Computed values

crystal, space group, system, functional, remark, result
bare Ta(110), -, "C atom (bonded to 2 H, O and C) of intact adsorbed EtOH, coverage 0.81 per nm²", r2SCAN ΔSCF on r2SCAN+rVV10 geometries, "not checked against measurements; at best metastable, as a reacted form is lower", "core-level C 1s binding-energy shift (relative to C bonded to 2 H, O and C in gaseous EtOH, after adding the adsorbate-free surface's work function) -0.86 eV; initial-state part of the C 1s shift (relative to C bonded to 2 H, O and C in gaseous EtOH, after adding the adsorbate-free surface's work function) 2.09 eV; final-state (screening) part of the C 1s shift (relative to C bonded to 2 H, O and C in gaseous EtOH, after adding the adsorbate-free surface's work function) -2.95 eV"
"hydroxylated α-cristobalite SiO2(101) (single silanols, 4.9 OH/nm²)", -, "C atom (in a molecule with no bond to the surface; bonded to N and 3 C) of intact adsorbed tBuNHNH2, coverage 0.61 per nm²", PBEsol ΔSCF on r2SCAN+rVV10 geometries, not checked against measurements, core-level C 1s binding-energy shift (relative to C bonded to N and 3 C in gaseous tBuNHNH2) 0.80 eV
SiO2/4H-SiC(11-20) stack, -, C atom (bonded to 4 Si at 1.84 to 1.91 Å; bonded to the added Si; 2.3 Å into the 4H-SiC from the interface) at Si on C's site (charge +4; 2.4 Å into the 4H-SiC from the interface) in a stack, HSE06 ΔSCF, atoms' shifts narrowly missed their lab check; one small model of the interface; includes a wider rearrangement of the stack; atoms move off their sites; not converged with the cell's size, C 1s core-level shift relative to the mean binding energy inside defect-free 4H-SiC 1.83 eV
diamond (C), -, "B_C–Ge_C complex, charge +1, atom: C with 1 B at 1.53 Å and 3 C at 1.53 to 1.60 Å, 1.5 Å from the defect", r2SCAN ΔSCF, such values missed their lab check; one k-point can split like atoms by about 0.3 eV, C 1s core-electron binding energy shift (ΔCEBE) relative to the pristine lattice 0.33 eV; initial-state term of ΔEB(C 1s) (defective minus perfect crystal) 0.55 eV; final-state relaxation contribution to the C 1s BE shift from the perfect-lattice value -0.22 eV
4H-SiC, P63mc, "Ge on Si's site next to a vacancy of C, 4H polytype, charge -2, on the C site with 4 Si at 1.89 Å and the Si site with 4 C at 1.89 to 1.90 Å, atom: C with 3 Si at 1.86 to 1.88 Å and 1 Ge at 2.04 Å, 2.0 Å from the defect", r2SCAN ΔSCF, such values missed their lab check, C 1s core-level shift relative to the same site in the perfect crystal -0.78 eV; C 1s XPS chemical shift vs. the mean of all carbon sites in the defect-free crystal -0.75 eV; initial-state C 1s binding-energy shift with respect to the corresponding site in the pristine crystal -0.55 eV; final-state term of the C 1s CLS (referenced to the equivalent site in the defect-free bulk) -0.23 eV
"OH-covered β-Ga2O3(010) (terminal hydroxyl density 5.8 nm⁻², bridging hydroxyl density 5.8 nm⁻²)", -, "C atom (in C4H10Ga; bonded to 3 H and C; C-C 1.54 Å) of the adsorbed product of the step O-H* + GaEt3 → O-GaEt2* + C2H6, coverage 0.73 per nm²", r2SCAN ΔSCF on r2SCAN+rVV10 geometries, not checked against measurements; the product may have lower forms, C 1s core-level shift with respect to C bound to 3 H and one C in gas-phase triethylgallium -0.80 eV; initial-state part of the C 1s shift (relative to C bonded to 3 H and C in gaseous GaEt3) 0.26 eV; final-state effect on the C 1s BE shift relative to C bonded to 3 H and C in gaseous GaEt3 -1.06 eV
clean Mo(110), -, "C atom (in C10H24N3W; bonded to 3 H and C; one of 6 alike) of reacted W(NtBu)2(NMe2)2 (split into C10H24N3W (on Mo) and C2H6N (on Mo)), coverage 0.65 per nm²", PBEsol ΔSCF on r2SCAN+rVV10 geometries, "not checked against measurements; other products may be lower; the hole is probably overscreened in this small cell; a charge-transfer final state, so the main line may lie higher", "core-level C 1s binding-energy shift (relative to C bonded to 3 H and C in gaseous W(NtBu)2(NMe2)2, after adding the adsorbate-free surface's work function) 0.21 eV"
"Ru(0001), with a quarter layer of O in hcp hollows (2×2)", -, "C atom (bonded to 2 H and 2 C; one of 2 alike) of intact adsorbed BuOH, coverage 0.99 per nm²", r2SCAN ΔSCF on r2SCAN+rVV10 geometries, not checked against measurements; the hole is probably overscreened in this small cell, "core-level C 1s binding-energy shift (relative to C bonded to 2 H and 2 C in gaseous BuOH, a mean over 2 such atoms, after adding the adsorbate-free surface's work function) -0.62 eV; final-state (screening) part of the C 1s shift (relative to C bonded to 2 H and 2 C in gaseous BuOH, a mean over 2 such atoms, after adding the adsorbate-free surface's work function) -1.49 eV"
baddeleyite (ZrO2), -, "Al_Zr–C_O complex, charge +3, on the O site with 3 Zr at 2.05 to 2.16 Å, atom: C with 2 O at 1.27 to 1.32 Å and 1 Al at 1.94 Å, part of the defect", PBEsol ΔSCF on r2SCAN geometries, "such values missed their lab check; less sure, as charge may have moved towards the hole", C 1s XPS chemical shift vs. interstitial C (q = +4) -3.23 eV
"Ge(100)-(2×1), with one OH and one H on each dimer, and every OH on the same side of the row", -, "C atom (in C6H18N3Sn; bonded to 3 H and N; one of 6 alike) of the adsorbed product of the step O-H* + Sn(NMe2)4 → O-Sn(NMe2)3* + HNMe2, coverage 0.78 per nm²", PBEsol ΔSCF on r2SCAN+rVV10 geometries, not checked against measurements; the product may have lower forms, XPS chemical shift of C 1s relative to carbon bonded to 3 H and N in gaseous tetrakis(dimethylamino)tin -0.70 eV
"Al2O3 (amorphous, bare surface)", -, "C atom (bonded to 3 H and C) of intact adsorbed EtSH, coverage 0.90 per nm²", PBEsol ΔSCF on r2SCAN+rVV10 geometries, "not checked against measurements; one small patch, and a learned potential made the glass; at best metastable, as a reacted form is lower", C 1s XPS chemical shift from C bound to 3 H and one C in gas-phase CH3CH2SH -0.01 eV
BN, F-43m, "C on N's site next to S on N's site, charge 0, atom: C with 4 B at 1.54 to 1.56 Å, part of the defect", HSE06 ΔSCF on r2SCAN geometries, such values missed their lab check, C 1s core-level shift with respect to C_N in the -1 charge state 0.92 eV
bare GaN(10-10), -, "C atom (bonded to H and 2 C, and to Ga of the surface) of intact adsorbed Pt(MeCp)Me3, coverage 1.01 per nm²", r2SCAN ΔSCF on r2SCAN+rVV10 geometries, "not checked against measurements; partly dissociated, with a bond stretched by over 18%; at best metastable, as a reacted form is lower", "core-level C 1s binding-energy shift (relative to C bonded to H, 2 C and Pt in gaseous Pt(MeCp)Me3, 1.41, 1.43 and 2.33 Å from its heavy neighbours) -1.24 eV; initial-state part of the C 1s shift (relative to C bonded to H, 2 C and Pt in gaseous Pt(MeCp)Me3, 1.41, 1.43 and 2.33 Å from its heavy neighbours) -0.04 eV; final-state (screening) part of the C 1s shift (relative to C bonded to H, 2 C and Pt in gaseous Pt(MeCp)Me3, 1.41, 1.43 and 2.33 Å from its heavy neighbours) -1.20 eV"
cubic InP, "F-43m, No. 216", "C_P–S_P complex, charge 0, atom: C with 4 In at 2.21 to 2.24 Å, part of the defect", r2SCAN ΔSCF, such values missed their lab check; one k-point can split like atoms by about 0.3 eV, C 1s core-level shift with respect to C_P in the -1 charge state 0.31 eV; C 1s initial-state CLS vs. C_P (q = -1) 0.30 eV; final-state contribution to the C 1s core-level shift relative to C on the P site in charge state -1 0.01 eV
(111) surface of platinum with 25% of its fcc hollows occupied by oxygen in a 2×2 superstructure, -, "C atom (in C5H5; bonded to H and 2 C; one of 2 alike) of the adsorbed product of the step RuCp2 → Ru(C5H5)* + C5H5*, coverage 0.94 per nm²", r2SCAN ΔSCF on r2SCAN+rVV10 geometries, not checked against measurements; the program warned about the relaxation's electronic state; the product may have lower forms, "vacuum-referenced C 1s binding-energy shift (work function of the adsorbate-free surface added) vs. C bonded to H, 2 C and Ru in gas-phase bis(cyclopentadienyl)ruthenium -0.76 eV; initial-state part of the C 1s shift (relative to C bonded to H, 2 C and Ru in gaseous RuCp2, after adding the adsorbate-free surface's work function) 1.62 eV; final-state (screening) part of the C 1s shift (relative to C bonded to H, 2 C and Ru in gaseous RuCp2, after adding the adsorbate-free surface's work function) -2.38 eV"
hydroxyl-covered hexagonal La2O3(0001) bearing 10.0 OH groups per square nanometer, -, "C atom (bonded to H, O and 2 C) of intact adsorbed iPrOH, coverage 0.83 per nm²", r2SCAN ΔSCF on r2SCAN+rVV10 geometries, "not checked against measurements; one of several forms of this termination; the surface is metastable, as it has a lower form; a little less sure, as it converged slowly", "core-level C 1s binding-energy shift relative to C bonded to H, O and 2 C in gaseous iPrOH -1.44 eV; final-state (screening) part of the C 1s shift (relative to C bonded to H, O and 2 C in gaseous iPrOH) -1.27 eV"
amorphous HfO2 with 6.7 OH groups/nm², -, "C atom (bonded to 3 H and N; one of 8 alike) of intact adsorbed Hf(NMe2)4, coverage 0.84 per nm²", r2SCAN ΔSCF on r2SCAN+rVV10 geometries, "not checked against measurements; one small patch, and a learned potential made the glass; at best metastable, as a reacted form is lower; a bond of the surface opens", "carbon 1s core-electron binding-energy shift relative to C bonded to 3 H and N in gaseous Hf(NMe2)4, averaged over 8 such atoms -0.62 eV; C 1s ΔEi, initial-state part, relative to C bonded to 3 H and N in gaseous Hf(NMe2)4, averaged over 8 such atoms 0.13 eV; final-state part of the C 1s binding-energy shift vs. the mean of 8 C atoms bonded to 3 H and N in gas-phase Hf(NMe2)4 -0.75 eV"
clean Ag(111), -, "C atom (in C2H6Al; bonded to 3 H and Al; one of 2 alike) of the adsorbed product of the step AlMe3 → AlMe2* + Me*, coverage 0.87 per nm²", RPBE ΔSCF on r2SCAN+rVV10 geometries, not checked against measurements; the product may have lower forms, vacuum-referenced C 1s BE shift (adsorbate-free substrate's work function added) from the vapor-phase AlMe3 value for C with bonds to 3 H and Al -1.89 eV
clean MgO(100) surface, -, "C atom (bonded to 2 H, O and C; one of 4 alike) of intact adsorbed Si(OEt)4, coverage 0.71 per nm²", HSE06 ΔSCF on r2SCAN+rVV10 geometries, not checked against measurements, "C 1s binding energy shift relative to gas-phase Si(OC2H5)4 (C bonded to 2 H, O and C) -1.04 eV"
bare β-Si3N4(0001), -, "C atom (bonded to 3 H and Al) of intact adsorbed AlMe2(OiPr), coverage 0.67 per nm²", PBEsol ΔSCF on r2SCAN+rVV10 geometries, "not checked against measurements; the surface is metastable, as it has a lower form; at best metastable, as a reacted form is lower", "core-level C 1s binding-energy shift (relative to C bonded to 3 H and Al in gaseous AlMe2(OiPr), 1.95 Å from its heavy neighbour) 0.62 eV"
clean rutile TiO2(110) surface, -, "C atom (in C5H7O2; bonded to H and 2 C) of reacted acetylacetone (enol) (split into C5H7O2 (on Ti) and H (on O)), coverage 0.87 per nm²", r2SCAN ΔSCF on r2SCAN+rVV10 geometries, not checked against measurements; other products may be lower, shift in carbon 1s binding energy from that of carbon bonded to hydrogen and 2 carbon atoms in acetylacetone vapour -0.07 eV; initial-state part of the C 1s shift (relative to C bonded to H and 2 C in gaseous Hacac) 1.49 eV; final-state (screening) part of the C 1s shift (relative to C bonded to H and 2 C in gaseous Hacac) -1.56 eV
"Si0.5Ge0.5(100) with OH and H coadsorbed at the Si and Ge sites, respectively, of every dimer, on alternate sides of the row", -, "C atom (in C8H26N4Sn; bonded to 3 H and N; one of 8 alike) of reacted Sn(NMe2)4 (turned into C8H26N4Sn (with H2 from the slab, on Ge)), coverage 0.82 per nm²", PBEsol ΔSCF on r2SCAN+rVV10 geometries, not checked against measurements; one random arrangement of the alloy; other products may be lower, XPS chemical shift of C 1s relative to carbon bonded to 3 H and N in gaseous tetrakis(dimethylamino)tin -0.94 eV
clean Ir(111), -, "C atom (in C10H9Co2O4; bonded to 3 H and C; one of 3 alike) of reacted dicobalt hexacarbonyl tert-butylacetylene (split into C10H9Co2O4 (on Ir), 2 × CO (on Ir) and H (on Ir)), coverage 0.63 per nm²", PBEsol ΔSCF on r2SCAN+rVV10 geometries, "not checked against measurements; other products may be lower; a charge-transfer final state, so the main line may lie higher", "core-level C 1s binding-energy shift (relative to C bonded to 3 H and C in gaseous CCTBA, after adding the adsorbate-free surface's work function) -1.28 eV"
bare Al(111), -, "C atom (in C12H10Co2O6; bonded to O and Co; one of 4 alike) of reacted dicobalt hexacarbonyl tert-butylacetylene (rearranged), coverage 0.91 per nm²", RPBE ΔSCF on r2SCAN+rVV10 geometries, not checked against measurements; other products may be lower, "core-level C 1s binding-energy shift (relative to C bonded to O and Co in gaseous CCTBA, a mean over 6 such atoms, after adding the adsorbate-free surface's work function) -2.62 eV"